one Nb adatom on unsupported graphene with a double vacancy whose 4 dangling bonds are each capped by one H by RPBE on r2SCAN+rVV10 geometries (remark: not checked against measurements; a trap on the path costs more to leave; leaving the opening costs more) => activation energy for penetration of the sheet from the site where it lands 1.03 eV
gaseous AlH(OiPr), name: hydrido(isopropoxo)aluminium by ωB97X-D3(BJ) => r(Al-H) (center to ligand) 1.604 Å, Al–O interatomic distance 1.692 Å, H-Al-O bond angle 114 deg
Ga₂O₃ in the amorphous state, Ga atom (bonded to 5 O; 3.85 Å from the defect) at an O vacancy (charge 0; the missing O was bonded to 3 Ga; nearest metals Ga at 1.5 Å, Ga at 1.6 Å, Ga at 2.2 Å, Ga at 3.4 Å and Ga at 3.5 Å) by r2SCAN (remark: not checked against measurements; a learned potential made the glass; with the core hole its sign may differ) => Ga 1s binding energy shift in the initial-state approximation, relative to the Ga mean in the pristine film 0.79 eV, Ga 1s binding energy shift in the initial-state approximation, relative to the same atom without the defect -0.13 eV
amorphous indium gallium oxide (In:Ga = 1:5 in atomic ratio) with interstitial oxygen, where, in charge state 0, a peroxide bond joins an O with 1.91 and 2.04 Å bonds to Ga and an O with 2.08 and 2.21 Å bonds to Ga, EF at the conduction band bottom, referenced to half the energy of O₂ by HSE06 (remark: a learned potential made the glass; not checked against measurements, and a related check on crystals missed; a single hole may be bound too weakly; one site in one model; includes a lasting rearrangement of the glass) => formation energy in charge state -1 -0.17 eV
isolated neutral Mo–Ag diatomic system, lowest electronic state found, classical scattering, repulsive part of the potential, vs. center-of-mass energy by scalar-relativistic MP2 (remark: not checked against measurements; less sure, as one determinant describes the pair poorly) => momentum-transport cross section for collisions at 100 eV 4.83 Å², momentum-transport cross section for collisions at 300 eV 3.11 Å², momentum-transport cross section for collisions at 1000 eV 1.81 Å², momentum-transport cross section for collisions at 3000 eV 0.983 Å²
one Rh atom on free-standing pristine monolayer h-BN, at 2% biaxial tension, at the energy maximum along the penetration reaction coordinate by r2SCAN+rVV10 => deformation energy of the sheet 10.90 eV
gas-phase dissociative ionization e⁻ + GaMe2(OMe) → GaMe2 + OCH3⁺ (rearranged) + 2 e⁻ by B2GP-PLYP-D3(BJ)//ωB97X-D3(BJ) (remark: not checked against measurements) => thermodynamic energy threshold E_thr at 0 K 11.30 eV
Zr₂Si [I4/mcm], Va_Si by RPBE + dilute-defect thermodynamics (remark: not checked against measurements) => effective defect formation energy in the stoichiometric compound at low temperature 2.31 eV
amorphous InGaZnO4, O atom (bonded to 2 In and 1 Zn; 3.98 Å from the defect) at an O vacancy holding one H (charge -1; as H on metal; the missing O was bonded to 3 In and 1 Zn; nearest metals In at 2.1 Å, Zn at 2.3 Å, In at 2.5 Å, In at 2.8 Å and Ga at 3.0 Å) by HSE06 on r2SCAN geometries (remark: such values missed their lab check; a learned potential made the glass; it may ionize in a larger cell; metals trap two of the electrons, and in HSE06 such forms are almost never as stable as charge +1; includes a lasting rearrangement of the glass) => nuclear quadrupole coupling constant C_Q of ¹⁷O 5.51 MHz
amorphous oxide with a metal composition of In:Ga:Zn = 1:4:1, O atom (neighbours Ga at 1.78 Å (which has 4 O), Ga at 1.79 Å (4 O); 2.95 Å from the defect) at an O vacancy holding one H (charge -1; as H on metal; the missing O was bonded to 3 Ga; nearest metals Ga at 1.5 Å, Ga at 1.6 Å, Ga at 2.1 Å, Ga at 2.7 Å and Ga at 3.4 Å) by LAK on r2SCAN geometries (remark: such values missed their lab check; a learned potential made the glass; metals trap two of the electrons, and in HSE06 such forms are almost never as stable as charge +1) => nuclear quadrupole coupling constant C_Q of ¹⁷O -6.53 MHz, asymmetry parameter of the nuclear quadrupole interaction 0.24
α-Si₃N₄, Al_Si, Wyckoff position 6c, 4-fold coordinated by N, mean distance 1.73 Å, elemental reservoirs by HSE06 (remark: not checked against measurements) => formation energy ΔEf with the Fermi level at the center of the bandgap -0.55 eV, preferred defect charge q with the electron chemical potential at mid-gap -1 e, formation energy at the VBM for charge state 0 1.79 eV, formation energy at the VBM for charge state -1 2.52 eV
polar orthorhombic (Pca21) Hf₀.₅Zr₀.₅O₂ with La on 6.25% of the cation sites and compensating vacancies on 1.56% of the O sites, (001) epitaxial film, biaxial strain of -3%, alloy modelled by one Hf₁₅Zr₁₅La₂O₆₃ SQS, spatially uniform switching where the spacer layers turn polar and the polar layers turn into spacers by LDA (remark: the same calculation in r2SCAN+rVV10 missed its lab check; real films switch at far lower fields) => intrinsic coercive field for forward switching, from the steepest slope of the energy path 10.9 MV/cm, Ec (intrinsic, max. path slope, backward) 3.7 MV/cm
gas-phase reaction GeCl2(OH)2 → GeCl(OH)2 + Cl by PBE0-D3(BJ) => BDE_298 382.4 kJ mol⁻¹, ΔrS(298 K, 1 bar) 136 J/(mol K)
InP, Ta_In by r2SCAN+rVV10 with HSE06 band edges (remark: such peaks were too low in GaN) => Eem (radiative e⁻ capture, initial charge +2) 0.71 eV
B interstitial at the Σ3 (112)[11̄0] symmetric tilt grain boundary in CsCl-type RhAl, area per solute atom of 0.87 nm² by PBEsol (remark: not checked against measurements) => segregation energy of the most favorable segregation site, with respect to an interstitial site in bulk RhAl (negative for binding) -2.35 eV
gaseous Mo(C4H6)(CO)2, name: (butadiene)dicarbonylmolybdenum by ωB97M-V//ωB97X-D3(BJ) (remark: not checked against measurements) => ionisation energy (vertical) 7.24 eV, E(neutral) − E(anion) with both at the neutral equilibrium geometry 1.06 eV, adiabatic EA 1.33 eV, negative-ion vertical detachment energy 1.74 eV